Calculated properties

Q: What does r2SCAN give for a vacancy of O next to interstitial H in monoclinic HfO2 [P21/c] (on the O site with 3 Hf neighbours at a mean 2.08 Å, net spin 0 μB at charge +1 and 1 μB at charge 0) (remark: one charge is never the lowest (negative U); the host also self-traps holes; such energies were too low in their lab check)?
A: The vertical emission energy for radiative capture of a hole by the defect in charge state 0 is 3.58 eV.

Q: What does HSE06 give for O-site F (F_O) in C-type yttrium oxide (total magnetization (μB): 0 for q = +1, 1 for q = 0) (remark: the host also self-traps holes; such energies were too low in their lab check)?
A: The vertical emission energy for radiative capture of a hole by the defect in charge state 0 is 3.69 eV.

Q: What does r2SCAN give for O-site Se (Se_O) in baddeleyite (zirconia) (O site with Zr coordination number 3 and average bond distance 2.09 Å, supercell moment 1 μB for charge +1, 0 μB for charge 0) (remark: it has rearranged away from the named sites; one charge is never the lowest (negative U); such energies were too low in their lab check)?
A: The vertical transition energy for radiative electron capture, initial charge state +1 is 1.78 eV and the vertical electron photoionization energy of the defect in charge state 0 is 3.69 eV.

Task: estimate the HSE06 result for the complex formed by As-site Se and an As vacancy (Se_As–V_As) in zincblende gallium arsenide (total magnetization (μB): 1 for q = +1, 0 for q = 0) (remark: one charge is never the lowest (negative U); such energies were too low in their lab check).
Answer: vertical transition energy for radiative electron capture, initial charge state +1 0.60 eV and vertical photoionisation energy for hole release from charge state +1 0.75 eV

Q: What does r2SCAN give for Au on Si's site next to B on Si's site in diamond cubic Si [Fd-3m] (net spin 2 μB at charge 0 and 3 μB at charge -1) (remark: the spin is unsure; the pair isn't bound at some charges; such energies were too low in their lab check)?
A: The vertical transition energy for radiative electron capture, initial charge state 0 is 0.29 eV, the vertical electron photoionization energy of the defect in charge state -1 is 0.40 eV, the vertical emission energy for radiative capture of a hole by the defect in charge state -1 is 0.37 eV and the vertical photoionisation energy for hole release from charge state 0 is 0.48 eV.

Q: What does DD-r2SCAN give for the complex formed by Hf-site Si and an O vacancy (Si_Hf–V_O) in ordered Hf0.5Zr0.5O2 [Pc] (2Hf+1Zr-coordinated O site (mean 2.11 Å), net spin polarization 0 μB in the 0 charge state and 1 μB in the -1 charge state, -1 state taken in its metastable configuration) (remark: it has rearranged away from the named sites; the host also self-traps holes; such values missed their lab check)?
A: The vertical emission energy for radiative capture of a hole by the defect in charge state -1 is 4.53 eV and the vertical photoionisation energy for hole release from charge state 0 is 6.31 eV.

Q: What does DD-r2SCAN give for an indium–oxygen divacancy (V_In–V_O) in bixbyite indium oxide [Ia-3] (In site with O coordination number 6 and average bond distance 2.19 Å, supercell moment 1 μB for charge 0, 0 μB for charge -1) (remark: one charge is never the lowest (negative U); the host also self-traps holes; such values missed their lab check)?
A: The vertical emission energy for radiative capture of a hole by the defect in charge state -1 is 0.84 eV and the vertical photoionisation energy for hole release from charge state 0 is 3.24 eV.

Task: estimate the HSE06 result for the complex formed by Si-site Zr and an O interstitial (Zr_Si–O_i) in α-quartz silica (net magnetization 1 μB (q = -1), 0 μB (q = -2), metastable geometry for q = -2) (remark: such energies were too low in their lab check).
Answer: vertical transition energy for radiative electron capture, initial charge state -1 1.02 eV, vertical electron photoionization energy of the defect in charge state -2 5.53 eV, vertical emission energy for radiative capture of a hole by the defect in charge state -2 2.29 eV and vertical photoionisation energy for hole release from charge state -1 6.80 eV

Q: What does HSE06 give for the nitrogen-vacancy (NV) center (N_C–V_C) in diamond (carbon) (total magnetization (μB): 0 for q = +1, 1 for q = 0) (remark: may be a broken-symmetry spin state; such energies were too low in their lab check)?
A: The vertical transition energy for radiative electron capture, initial charge state +1 is 4.30 eV, the vertical electron photoionization energy of the defect in charge state 0 is 4.55 eV, the vertical emission energy for radiative capture of a hole by the defect in charge state 0 is 0.75 eV and the vertical photoionisation energy for hole release from charge state +1 is 0.99 eV.

Q: What does DD-r2SCAN give for Ti-site Cr (Cr_Ti) in rutile titanium dioxide (total magnetization (μB): 2 for q = 0, 3 for q = -1) (remark: depends on the cell's size; such values missed their lab check)?
A: The vertical transition energy for radiative electron capture, initial charge state 0 is 1.39 eV and the vertical electron photoionization energy of the defect in charge state -1 is 3.34 eV.

Task: estimate the r2SCAN result for O-site C (C_O) in hexagonal lanthanum oxide (net magnetization 1 μB (q = +1), 2 μB (q = 0), metastable geometry for q = +1) (remark: one charge is never the lowest (negative U); a lower electronic state was found; such energies were too low in their lab check).
Answer: vertical transition energy for radiative electron capture, initial charge state +1 2.31 eV and vertical electron photoionization energy of the defect in charge state 0 3.69 eV

Q: What does HISS give for the complex formed by Si-site Mg and a Si-on-N antisite (Mg_Si–Si_N) in beta-silicon nitride (3-fold Si-coordinated N site, mean distance 1.73 Å, total magnetic moment 1 μB for q = 0 and 0 μB for q = -1, metastable configuration for q = 0) (remark: it has rearranged away from the named sites; such values missed their lab check)?
A: The vertical transition energy for radiative electron capture, initial charge state 0 is 1.55 eV, the vertical electron photoionization energy of the defect in charge state -1 is 3.76 eV, the vertical emission energy for radiative capture of a hole by the defect in charge state -1 is 2.87 eV and the vertical photoionisation energy for hole release from charge state 0 is 5.07 eV.